Computed values

EuNi₂GeSi (space group I4mm) by DFT (r2SCAN) -> dNN(Ni–Si) 2.29 angstrom, dNN(Ni–Ge) 2.37 angstrom, dNN(Eu–Ge) 3.14 angstrom
Zr₅W (space group Cm) by DFT (r2SCAN) -> dNN(Zr–W) 2.80 angstrom, first-neighbor distance r(Zr–Zr) 3.04 angstrom
Co₄RhIr₃ (space group C2/m) by DFT (r2SCAN) -> first-neighbor distance r(Co–Co) 2.49 angstrom, dNN(Co–Ir) 2.55 angstrom, dNN(Rh–Ir) 2.62 angstrom
PbCo₂SbO₆ (space group R3) by r2SCAN+U -> dNN(Co–O) 1.94 angstrom, dNN(Sb–O) 2.00 angstrom, dNN(Pb–O) 2.56 angstrom